First-principles data

r²SCAN run on tetragonal Mo2Ta (P4/mmm) finished: lattice parameter along the a axis = 3.193 Å, c lattice constant = 9.595 Å
vdW-DF3-opt2 run on tetragonal As4GaIn3 (P-4m2), neutral antisite indium on the gallium sublattice, cell size N_atoms = 32 finished: calculated highest occupied to lowest unoccupied eigenvalue gap = 0.000 eV
MACE-MPA-0 (machine-learned potential) run on cubic AuNi4Ti (F-43m), neutral gold vacancy defect, relative to the pure elements, supercell of 24 atoms finished: ΔE_f = 2.2 eV
rVV10 run on SrInBF6 (P1) finished: lattice parameter along the a axis = 4.494 Å, b lattice parameter = 4.953 Å, c lattice constant = 7.458 Å, density ρ = 3.484 g/cm³, avg. NN distance r_NN = 1.819 Å, mean interlayer distance = 7.416 Å